{"compound": "Pb16O15S", "space_group": "P1", "system": "no spin", "method": "HSE06+D3", "theoretical band-gap energy [eV]": 2.70}
{"compound": "tetragonal Sn₃LiTe₄", "space_group": "#139", "method": "r2SCAN+rVV10", "mean atomic volume [Å3/atom]": 29.6}
{"compound": "WRu6In5", "space_group": "Cmmm", "method": "r²SCAN", "mean atomic volume [Å3/atom]": 16.1}
{"compound": "(101̄2)-oriented hexagonal Re₃VZr₂ surface", "space_group": "#194", "method": "r²SCAN", "specific surface energy [J/m²]": 3.05}
{"compound": "orthorhombic MoHoB₄", "space_group": "#55", "method": "HSE06", "remark": "4f levels left out", "theoretical lowest direct bandgap [eV]": 0.63}
{"compound": "LiCo5Al6", "space_group": "P-3m1", "method": "r²SCAN", "density [g cm⁻³]": 5.57, "formation energy with respect to competing phases [meV per atom]": 28, "cohesive energy of the solid [eV/atom]": 4.35, "DOS at the Fermi level [per eV per atom]": 0.27}
{"compound": "ZnGeF6", "space_group": "Fm-3m", "method": "r²SCAN", "mean atomic volume [Å3/atom]": 13.8}
{"compound": "6H-perovskite ZnBa₃Sb₂O₉", "method": "G₀W₀@r2SCAN (with r2SCAN's spin-orbit coupling added)", "theoretical min. direct gap (G0W0, incl. SOC) [eV]": 4.63, "theoretical minimum direct gap minus fundamental gap from G0W0 with spin-orbit coupling [eV]": 0.00}